crystal & symmetry & case & functional & remark & lowest stable net charge [e] \\
\hline
C1 N4 Si2 & Aea2 & Pt at the Si position (Pt$_{\mathrm{Si}}$) & HSE06 hybrid DFT & the carriers may be the host's own; a charge may not be stable & -4 \\
Y$_3$Al$_5$O$_{12}$ garnet & - & interstitial Ni atom (Ni$_{\mathrm{i}}$) & r2SCAN with HSE06 band edges & a lower state may be missing; a further charge may be stable & 0.00 \\
Ga1 P1 & - & Ir at the Ga position (Ir$_{\mathrm{Ga}}$) & DD-RSH-CAM & - & -2 \\
Bi3 Sb1 Te6 & R$\bar{3}$m & interstitial Ta atom (Ta$_{\mathrm{i}}$), alloy with an ordered atomic arrangement & HSE06 hybrid DFT & a lower state may be missing; a further charge may be stable; this method missed its lab check & 0.00 \\
inverse spinel Zn$_2$SnO$_4$ & P4$_1$22 & interstitial F atom (F$_{\mathrm{i}}$) & r2SCAN with HSE06 band edges & a lower state may be missing & -1 \\
zinc-blende GaSb & F-43m & Pt on Ga's site & HSE06 hybrid DFT & a charge may not be stable; a further charge may be stable & -2 \\
cubic Sc$_2$O$_3$ & - & interstitial Ag atom (Ag$_{\mathrm{i}}$) & HSE06 hybrid DFT & a further charge may be stable; a lower state may be missing; the guest may have taken a host atom's site; this method missed its lab check & -1 \\
ordered Ga$_{0.875}$Al$_{0.125}$As & F$\bar{4}$3m & interstitial Si atom (Si$_{\mathrm{i}}$), alloy with an ordered atomic arrangement & DD-RSH-CAM & a further charge may be stable; a lower state may be missing; this method missed its lab check & 0.00 \\
rhombohedral YOF & - & Cr at the Y position (Cr$_{\mathrm{Y}}$) & r2SCAN with HSE06 band edges & a charge may not be stable; the carriers may be the host's own; this method missed its lab check & -3 \\
O6 Pb2 Ti1 Zr1 & R3m & Mn at the Ti position (Mn$_{\mathrm{Ti}}$) & r2SCAN with HSE06 band edges & a further charge may be stable; this method missed its lab check & -2 \\